Computed values

crystal  space group  system  theory  result
orthorhombic Zr3GaO  No. 63  -  LDA  ΔH_f -1.57 eV per atom
cubic Co28Al  No. 217  isolated Mo solute atom  r²SCAN  E_sol(Mo) 0.16 eV; solution energy of Mo at the solubility limit 0.16 eV; ΔV per Mo atom 1.8 Å³
hexagonal K2CO3 (potassium carbonate)  No. 194  -  HSE  calculated bandgap 5.23 eV
orthorhombic Hf2ZrSi2  No. 26  -  r²SCAN  ΔH_f -0.88 eV per atom
orthorhombic MgCd2S3  No. 36  -  HSE06 with spin-orbit coupling where it matters, averaged at 300 K, over all directions  direction-averaged hole mass from HSE06 1.52 m₀
FeB-type hafnium monoboride  No. 62  -  r²SCAN  surface energy of the most stable facet and termination in the B-rich limit 2.03 J m-2; work function Φ for the most stable facet and termination at the B-rich limit 3.78 eV
Ca3SnV12O32  P1  -  HSE  calculated bandgap 2.07 eV
tetragonal HgBeTe2  No. 122  -  derived from HSE06, and from the study of doping limits (r²SCAN+rVV10, against HSE06's band edges)  energy difference between the n-type and p-type doping limits 1.66 eV